| crystal | system | functional | Ga-P internuclear distance across the new bond in the optimized product structure [angstrom] | Cl-In internuclear distance across the new bond in the optimized product structure [angstrom] |
|---|---|---|---|---|
| bare InP(110) surface | reaction GaCl3(g) → GaCl2* + Cl* (dissociative adsorption; GaCl2 goes to the P atom and Cl to the In atom) at two bonded surface atoms (bare In and bare P), 1.47 nm² cell | r2SCAN+rVV10 | 2.23 | 2.38 |